Computed values

[PBEsol on HSE06 geometries] monoclinic HfO2 [P21/c], Ti on Hf's site next to interstitial N, charge +2, spin 1/2, about C1 symmetry: spin population summed over all Hf atoms = 0.03 electrons, spin population summed over all N atoms = 0.61 electrons, spin population summed over all O atoms = 0.35 electrons, spin population summed over all Ti atoms = 0.01 electrons